Compound; Case; Theory; Remark; Infrared intensity (per cell, field normal to the surface) [km/mol]
Q³ α-cristobalite SiO₂(101) surface (4.9 SiOH nm⁻²); "band of the Si-O stretch of OH bonded to Si (mixed with the motion of the slab's own bonds; one mode per cell) at the reacting site after the step O-MoCl3(OH)* + H2O → O-MoCl2(OH)2* + HCl (earlier: MoCl5 binds at O-H and loses Cl as HCl, then H2O replaces the grafted group's Cl with OH, releasing HCl), 1.6 nm² supercell"; rev-vdW-DF2; "not checked against measurements; the product may have lower forms"; 26